Computed values

Crystal, Case, Functional, Weight of Mo-centered 4d orbitals in the fragmented anion's excess-electron orbital [%], Weight of C-centered 2p orbitals in the fragmented anion's excess-electron orbital [%], "Excess-electron orbital RMS radius, dissociated anion [Å]"
gaseous MoCp2Br2, name: dibromobis(cyclopentadienyl)molybdenum, ωB97M-V//ωB97X-D3(BJ), 80, 14, 1.5